r2SCAN with spin–orbit coupling predicts that CaHfO3 (space group I4/mcm) has a spin splitting of the valence band of 0.00 meV, a spin-splitting coefficient αVB of 0.00 eV Å, a spin-splitting energy ΔE (CB) of 0.00 meV and a conduction-band spin-splitting coefficient α of 0.00 eV Å. r2SCAN with spin–orbit coupling gives the rubidium sodium indium antimonide Rb₂NaInSb₂ (space group No. 72) a spin splitting of the valence band of 0.00 meV, a spin-splitting coefficient αVB of 0.00 eV Å, a spin-splitting energy ΔE (CB) of 0.00 meV and a conduction-band spin-splitting coefficient α of 0.00 eV Å. r2SCAN with spin–orbit coupling predicts that intermetallic BaSrMgBi₂ (space group No. 36) has a spin splitting of the valence band of 39 meV, a spin-splitting coefficient αVB of 0.92 eV Å, a spin-splitting energy ΔE (CB) of 5 meV and a conduction-band spin-splitting coefficient α of 0.38 eV Å. r2SCAN with spin–orbit coupling predicts that C₂₈H₃₄N₄O₄ (space group No. 2) has a spin splitting of the valence band of 0.00 meV, a spin-splitting coefficient αVB of 0.00 eV Å, a spin-splitting energy ΔE (CB) of 0.00 meV and a conduction-band spin-splitting coefficient α of 0.00 eV Å.